Simulation summary

Q: What does r²SCAN+D3(BJ)-ATM give for Sc₂N (I4₁/amd, #141)?
A: The calculated electronic band gap is 0.00 eV.

Task: estimate the DFT-HSE06 result for SiC (P-6m2) (-2% uniaxial strain along [0001]).
Answer: calculated electronic band gap 2.52 eV
Measurements on unstrained SiC (3C) find a band gap of 2.3 eV (indirect; same value listed for 0 K and room temperature).

Q: What does mTASK give for Ag₂HgCl₂Br₂ (C2, #5) (+3.38% shear, axes [001] and [010])?
A: The calculated electronic band gap is 2.43 eV.

Q: What does DFT-HSE06 give for Gd₂AsO₂ (I4/mmm, #139)?
A: The calculated electronic band gap is 0.00 eV.